* surface obtained by adding 13.5 F atoms per nm² to pristine Si(100) with tilted dimers in p(2×2) order, one impact of a neutral 35 eV Ar atom, straight down the normal, aimed 0.72 Å off the F atom sitting 1.0 Å above the top and 1.81 Å off the Si atom sitting 0.2 Å below the top, slab at 0 K, at the point of strongest force on the projectile: PBEsol on r²SCAN geometries (remark: not checked against measurements; one trajectory, not a mean) potential energy (relative to the slab at rest and the projectile far away) 11.15 eV